Computed values

Compound, Case, Method, ΔE from the lowest to the next-lowest electronic configuration found at R = 0.4 Å [eV], ΔE from the lowest to the next-lowest electronic configuration found at R = 0.45 Å [eV], ΔE from the lowest to the next-lowest electronic configuration found at R = 0.5 Å [eV], ΔE from the lowest to the next-lowest electronic configuration found at R = 0.9 Å [eV], ΔE from the lowest to the next-lowest electronic configuration found at R = 1 Å [eV], ΔE from the lowest to the next-lowest electronic configuration found at R = 1.1 Å [eV]
tellurium–rhenium neutral-atom pair in isolation, lowest-lying electronic state obtained, scalar-relativistic r2SCAN, 0.78, 0.72, 0.84, 0.59, 0.40, 0.73